- monoclinic Cu₄Mg₄NiO₉ in C2/m, no. 12, (801̄) slab: DFT (r2SCAN) ionization energy 4.85 eV
- FeAs2O4 in P42/mbc: r2SCAN+U+rVV10 density 4.46 g/cm³, energy above competing phases 2 meV/atom
- orthorhombic NiAl₃Si₂O₁₀ in Pnn2, no. 34: DFT (r2SCAN) energy of formation -2.84 eV/atom
- monoclinic CuPd(NO₃)₄ in P2₁, no. 4: r2SCAN+U+rVV10 volume 12.9 Å³/atom